Co_Hf in zircon-type HfSiO4 (charge +1, spin 3, about C1 symmetry, nucleus: O with 1 Si at 1.63 Å, 1 Co at 1.97 Å and 1 Hf at 2.25 Å, 1.97 Å from the atom with the most spin) was studied in HSE (remark: a lower, rearranged state exists; the ground state is unsure; the sign means little, as η is near 1), where its ¹⁷O quadrupolar coupling constant C_Q equals -3.09 MHz and its η_EFG equals 0.95. C on O's site next to Nb on Hf's site in monoclinic HfO2 [P21/c] (charge 0, spin 1/2, on the O site with 4 Hf at a mean 2.20 Å, about C1 symmetry, nucleus: O with 3 Hf at 2.04 to 2.15 Å, 2.9 Å from the atom with the most spin) was studied in r²SCAN on HSE06 geometries (remark: this charge is never the stable one), where its ¹⁷O quadrupolar coupling constant C_Q equals -0.55 MHz and its net spin within the atom's Voronoi cell equals 0.028 electrons. Within DD-PBE0 on HSE06 geometries, an Y_Ti-F_O pair in anatase TiO2 [I41/amd] (charge +1, spin 1/2, about C2v symmetry, nucleus: O with 3 Ti at 1.92 to 1.99 Å, 2.69 Å from the atom with the most spin, mean of 4 alike) (remark: a lower, rearranged state exists; the sign means little, as η is near 1) is found to have a ¹⁷O quadrupolar coupling constant C_Q of 1.13 MHz. Tc_Al in alpha-Al2O3 (charge +3, spin 1/2, about C1 symmetry, nucleus: O with 3 Al at 1.91 to 2.12 Å and 1 Tc at 1.95 Å, 1.95 Å from the atom with the most spin) was studied in r²SCAN on HSE06 geometries, where its ¹⁷O quadrupolar coupling constant C_Q equals -2.66 MHz and its net spin within the atom's Voronoi cell equals 0.025 electrons. Within r²SCAN on HSE06 geometries, a Zr_La-F_O pair in hexagonal La2O3 (charge +1, spin 1/2, on the O site with 6 La at a mean 2.73 Å, about C1 symmetry, nucleus: O with 1 Zr at 2.16 Å and 3 La at 2.49 to 2.64 Å, 2.16 Å from the atom with the most spin) is found to have a ¹⁷O quadrupolar coupling constant C_Q of -0.69 MHz and a net spin within the atom's Voronoi cell of 0.019 electrons. Within r²SCAN on HSE06 geometries, N on O's site next to a vacancy of O in rutile GeO2 [P42/mnm] (charge 0, spin 1/2, about C2v symmetry, nucleus: O with 3 Ge at 1.87 to 1.93 Å, 1.87 Å from the atom with the most spin, mean of 4 alike) (remark: this charge is never the stable one) is found to have a ¹⁷O quadrupolar coupling constant C_Q of 7.52 MHz and a net spin within the atom's Voronoi cell of 0.042 electrons. Ge on Si's site next to interstitial Cu in alpha-quartz SiO2 [P3221] (charge +2, spin 1/2, about C1 symmetry, nucleus: O with 1 Si at 1.68 Å, 1 Ge at 1.78 Å and 1 Cu at 2.16 Å, 2.16 Å from the atom with the most spin) was studied in HSE (remark: the sign means little, as η is near 1), where its ¹⁷O quadrupolar coupling constant C_Q equals 5.67 MHz and its η_EFG equals 0.94. Within PBEsol on HSE06 geometries, a H_i-V_O pair in zircon (ZrSiO4) (charge 0, spin 1/2, about Cs symmetry, nucleus: O with 1 Si at 1.62 Å and 2 Zr at 2.12 to 2.25 Å, 4.42 Å from the atom with the most spin, mean of 2 alike) (remark: this charge is never the stable one; the sign means little, as η is near 1) is found to have a ¹⁷O quadrupolar coupling constant C_Q of 2.22 MHz. A V_Y-N_O pair in cubic Y2O3 (charge 0, spin 1, on the Y site with 6 O at a mean 2.28 Å, about C1 symmetry, nucleus: O with 4 Y at 2.29 to 2.31 Å, 3.71 Å from the atom with the most spin) was studied in HSE (remark: the sign means little, as η is near 1), where its ¹⁷O quadrupolar coupling constant C_Q equals 0.82 MHz and its η_EFG equals 0.99. Within r²SCAN on HSE06 geometries, Sr_Zr in monoclinic ZrO2 [P21/c] (charge -1, spin 1/2, about C1 symmetry, nucleus: O with 2 Zr at 2.04 to 2.11 Å, 1 O at 2.09 Å and 1 Sr at 2.38 Å, with the most spin) (remark: this charge is never the stable one) is found to have a ¹⁷O quadrupolar coupling constant C_Q of -8.38 MHz and a net spin within the atom's Voronoi cell of 0.529 electrons. Ga on Mg's site next to N on O's site in MgO [Fm-3m] (charge +1, spin 1/2, about C2v symmetry, nucleus: O with 6 Mg at 2.08 to 2.11 Å, 3.04 Å from the atom with the most spin, mean of 4 alike) was studied in r²SCAN on HSE06 geometries, where its ¹⁷O quadrupolar coupling constant C_Q equals 0.15 MHz and its net spin within the atom's Voronoi cell equals 0.007 electrons. Within r²SCAN on HSE06 geometries, a V_Zn-Ag_Zn pair in B4 ZnO (charge 0, spin 1/2, about Cs symmetry, nucleus: O with 4 Zn at 1.98 Å, 2.98 Å from the atom with the most spin) (remark: the sign means little, as η is near 1) is found to have a ¹⁷O quadrupolar coupling constant C_Q of -0.55 MHz. Within DD-PBE0 on HSE06 geometries, a F_i-Zn_In pair in bixbyite In2O3 [Ia-3] (charge -1, spin 1/2, on the In site with 6 O at a mean 2.18 Å, about C1 symmetry, nucleus: O with 3 In at 2.11 to 2.17 Å and 1 Zn at 2.28 Å, 2.63 Å from the atom with the most spin) (remark: the sign means little, as η is near 1) is found to have a ¹⁷O quadrupolar coupling constant C_Q of 1.35 MHz. Within r²SCAN on HSE06 geometries, Si on Hf's site next to W on Hf's site in HfZrO4 [Pc] (polar orthorhombic phase, Hf and Zr in alternate (001) planes, charge -1, spin 3/2, about C1 symmetry, nucleus: O with 1 Si at 1.67 Å and 2 Zr at 2.16 to 2.32 Å, 3.15 Å from the atom with the most spin) is found to have a ¹⁷O quadrupolar coupling constant C_Q of -4.55 MHz and a net spin within the atom's Voronoi cell of 0.031 electrons. N on O's site next to Zn on Ga's site in β-Ga2O3 [C2/m] (charge +2, spin 1, on the Ga site with 4 O at a mean 1.84 Å and the O site with 3 Ga at a mean 1.91 Å, about C1 symmetry, nucleus: O with 2 Ga at 1.81 to 1.89 Å and 1 Zn at 1.86 Å, 2.96 Å from the atom with the most spin) was studied in r²SCAN on HSE06 geometries (remark: the ground state is unsure), where its ¹⁷O quadrupolar coupling constant C_Q equals 6.07 MHz and its net spin within the atom's Voronoi cell equals 0.027 electrons. Within r²SCAN on HSE06 geometries, Mn on Ti's site in tetragonal SrTiO3 [I4/mcm] (charge 0, spin 3/2, about C1 symmetry, nucleus: O with 1 Ti at 1.92 Å, 1 Mn at 1.95 Å and 2 Sr at 2.66 to 2.69 Å, 1.95 Å from the atom with the most spin) (remark: some of the distortion may be the host's own; its structure isn't quite that of the measured centre) is found to have a ¹⁷O quadrupolar coupling constant C_Q of -3.49 MHz and a net spin within the atom's Voronoi cell of 0.018 electrons.